Computed values

Sc4In3N7 (space group C2/m), neutral Sc-on-In antisite (site 2 of 2), 28-atom cell, from the pure elements / r²SCAN / ΔE$_f$ -4.6 eV
Fe2 Mg1 O6 Sn1 (space group R3), sodium on the magnesium site, substitution level 1/4 / GGA-PBEsol / lattice parameter a 5.152 Å / lattice parameter c 13.81 Å / average distance from the impurity site to the 6 nearest atoms 2.265 Å / change in average atomic volume 0.383 %
Ge3 Si5 (space group Cmm2), neutral germanium vacancy (next to 1 Ge and 3 Si), Ge-rich case, periodic cell with 32 atoms / optB86b-vdW (remark: doubtful: it includes the strain energy of another functional's geometry) / ΔE$_f$ 2.8 eV
C3 Nb2 Ta1 (space group I4/mmm), (0 0 1) slab, 13.4 Å thick layer / PBEsol+SOC / E$_{vac}$ − E$_F$ 3.7 eV
O8 Ti1 V3 (space group Cm), neutral vanadium vacancy (11-fold site), cell size N$_{atoms}$ = 36 / GGA-PBE / largest displacement of a host atom 0.348 Å
TaSiC2 (space group R3m), (11-20) surface, 6.4 Å film / GGA-PBEsol / average nearest-neighbour interatomic distance 1.888 Å / vertical distance between the film's topmost and bottommost nuclei 4.875 Å / shortest nearest-neighbor distance 1.799 Å
Al2 C1 S1 (space group R3m), germanium on the aluminum site (3-fold site), dopant: Ge, 7.14% / GGA-PBE (remark: doubtful) / net magnetic moment of the simulation cell (spin only) 0.109 μB / largest single-site spin moment (m$_{max}$) 0.015 μB
Ga4 S1 Se2 Te1 (space group P3m1), phosphorus on the selenium site (site 1 of 2), substitution level 1/8 / PBE+D3(BJ) / energy of substitution 1.3 eV
Mo1 Si6 W2 (space group C222), (0 0 1) slab, 13.2 Å thick layer / GGA-PBE / E$_{vac}$ − E$_F$ 4.2 eV
PtPdSi2 (space group P21/m), Ge substituting for Si (site 1 of 2), under -3% of biaxial strain in the (010) plane (on the ordered crystal's own axes), 6.25% Ge / GGA-PBEsol / lattice parameter a 5.376 Å / lattice parameter b 3.701 Å / lattice parameter c 5.799 Å / average distance from the impurity site to the 8 nearest atoms 2.626 Å / change in average atomic volume 0.500 %
Ge2SiN4 (space group Cc), neutral Si vacancy, 28-atom cell / DFT-LDA / calculated widest gap in the density of states around E$_F$ 1.849 eV / calculated gap between the highest occupied and lowest unoccupied levels 0.000 eV
rock-salt TaC (space group Fm-3m), neutral C vacancy, 32-atom cell, Ta-rich / r²SCAN (remark: doubtful) / ΔE$_f$ -0.6 eV